When a Cd dopant on a Nb site in niobium monoarsenide (space group I4_1md) (1 in 18) is calculated with HSE06 hybrid DFT, the calculated E_LUMO − E_HOMO is 0.000 eV.
When a neutral Zr vacancy (site 1 of 2) in ZrPdAs (space group P63/mmc) (36-atom cell) is calculated with HSE06 hybrid DFT, the calculated E_LUMO − E_HOMO is 0.000 eV.
When ordered In0.8Ga0.2N (space group I-4) is calculated with DFT-LDA, the calculated E_LUMO − E_HOMO is 0.000 eV.
When a Pd dopant on a Si site in orthorhombic silicon(IV) selenide (space group Ibam) (1 in 16) is calculated with GW (G₀W₀@r2SCAN), the calculated E_LUMO − E_HOMO is 1.852 eV.
When a N dopant on an O site (site 3 of 4) in La3FeO6 (space group Cmc2_1) (8.33% N) is calculated with PBE0, the calculated E_LUMO − E_HOMO is 2.735 eV, the total magnetic moment per cell is 9 μB and the maximum atom-resolved spin moment is 3.588 μB.
When Te substituting for Cu (site 2 of 2) in Cu3PSe4 (space group Pmn21) (1 in 12) is calculated with SCAN+rVV10, the calculated E_LUMO − E_HOMO is 0.000 eV.
We ran PBEsol+D3(BJ) on In substituting for Sn (next to 5 S and 1 Te) in Sn4S6SeTe (space group Cm) (1 in 8) and found that its calculated E_LUMO − E_HOMO is 0.000 eV.
When Na substituting for Li in Cs2LiTlCl6 (space group Fm-3m) (1 in 4) is calculated with DD-PBE0, the calculated E_LUMO − E_HOMO is 3.910 eV.
We ran HSE06 hybrid DFT on a neutral Si vacancy (site 4 of 7) in Sn5Si7 (space group Pmm2) (24-atom cell) (remark: doubtful: the moment doesn't fit the electron count, so bands are partly filled on this k-mesh) and found that its calculated E_LUMO − E_HOMO is 0.000 eV, its total magnetic moment per cell is 0.500 μB and its maximum atom-resolved spin moment is 0.056 μB.
We ran r2SCAN meta-GGA on Ga2Al5As4Sb3 (space group R3m) and found that its calculated E_LUMO − E_HOMO is 0.150 eV.
We ran DFT (PBEsol) on an O dopant on a N site in pyrite-type GeN2 (1 in 16) and found that its calculated E_LUMO − E_HOMO is 0.507 eV.
We ran r2SCAN+D3(BJ)-ATM on an As dopant on a Si site (site 2 of 4) in SnSi2 (space group P2/m) (1 in 16) and found that its calculated E_LUMO − E_HOMO is 0.000 eV.
We ran HSE06 hybrid DFT on a Pb dopant on a Ti site in CaTiF5 (space group C2/c) (16.7% Pb) and found that its calculated E_LUMO − E_HOMO is 1.688 eV, its total magnetic moment per cell is 4 μB and its maximum atom-resolved spin moment is 0.767 μB.
We ran DD-RSH-CAM on a Ni dopant on an Au site in sodium aurate (space group Cmcm) (1 in 8) and found that its calculated E_LUMO − E_HOMO is 3.796 eV, its total magnetic moment per cell is 1 μB and its maximum atom-resolved spin moment is 1.284 μB.
When a neutral Li-on-Br antisite defect in Li2PdBr6 (space group P-31m) (27-atom cell) is calculated with GW (G₀W₀@r2SCAN), the calculated E_LUMO − E_HOMO is 1.715 eV.
When a neutral As-on-Ga antisite defect in GaAlAsSb (space group P-4m2) (32-atom cell) is calculated with DD-r2SCANH, the calculated E_LUMO − E_HOMO is 0.187 eV.
When an Er dopant on an Y site in Y2C3N6 (space group C2/m) (25% Er) is calculated with r2SCAN meta-GGA, the calculated E_LUMO − E_HOMO is 1.648 eV.
When a Si dopant on a N site (next to 1 Al and 3 Ga) in ordered Ga0.75Al0.25N (space group Pmm2) (1 in 16) is calculated with HSE06 hybrid DFT, the calculated E_LUMO − E_HOMO is 0.845 eV, the total magnetic moment per cell is 1 μB and the maximum atom-resolved spin moment is 0.245 μB.
We ran DFT (PBEsol) on a Zn dopant on a Hg site (site 1 of 3) in Hg5O4Br2 (space group Ibam) (1 in 20) and found that its calculated E_LUMO − E_HOMO is 0.114 eV.
We ran TASK on Mo4S5Se3 (space group P3m1) and found that its calculated E_LUMO − E_HOMO is 0.038 eV.
When a neutral In vacancy (site 1 of 4) in In4Ga2P5As (space group Pm) (24-atom cell) is calculated with DFT-LDA (remark: doubtful: the moment doesn't fit the electron count, so bands are partly filled on this k-mesh), the calculated E_LUMO − E_HOMO is 0.000 eV.
When a Fe dopant on a Mo site (site 2 of 4) in a sheet of TiMo4S8Se2 (1 in 8) is calculated with DFT (PBEsol), the calculated E_LUMO − E_HOMO is 0.000 eV.
We ran r2SCAN+rVV10 on a P dopant on a Te site (site 5 of 5) in ordered ZnSe0.375Te0.625 (space group P3m1) (1 in 15) and found that its calculated E_LUMO − E_HOMO is 0.000 eV.
When a neutral Ge vacancy (site 4 of 5) in Ge5S2SeTe2 (space group P1) (50-atom cell) is calculated with r2SCAN meta-GGA, the calculated E_LUMO − E_HOMO is 0.000 eV.
When a Hg dopant on a Cu site in stannite copper cadmium tin sulphide (1 in 8) is calculated with DFT (PBEsol), the calculated E_LUMO − E_HOMO is 0.000 eV.
When a Hf dopant on a Ta site in Ta2Nb4VN7 (space group P-6m2) (25% Hf) is calculated with r2SCAN meta-GGA, the calculated E_LUMO − E_HOMO is 0.000 eV.
When a neutral As vacancy in Ga4PAs2Sb (space group Amm2) (32-atom cell) is calculated with r2SCAN+D3(BJ), the calculated E_LUMO − E_HOMO is 0.000 eV.
When a Ge dopant on a Cu site in CuBS2 (space group I-42d) (1 in 8) is calculated with HSE06 hybrid DFT, the calculated E_LUMO − E_HOMO is 0.000 eV.
We ran vdW-DF2 on a Sb dopant on a Mg site in MgCoF5 (space group C2/c) (1 in 8) (remark: not the ground state) and found that its calculated E_LUMO − E_HOMO is 0.000 eV.
We ran HSE06 hybrid DFT on a neutral Pb vacancy in CuPbF6 (space group P-1) (32-atom cell) and found that its calculated E_LUMO − E_HOMO is 1.355 eV.
We ran WC on Ga8P2As5Sb (space group Pm) and found that its calculated E_LUMO − E_HOMO is 0.043 eV.
We ran HSE06 hybrid DFT on Ti substituting for Ga in wurtzite GaAs (space group P63mc) (1 in 24) and found that its calculated E_LUMO − E_HOMO is 1.542 eV, its total magnetic moment per cell is 1 μB and its maximum atom-resolved spin moment is 0.867 μB.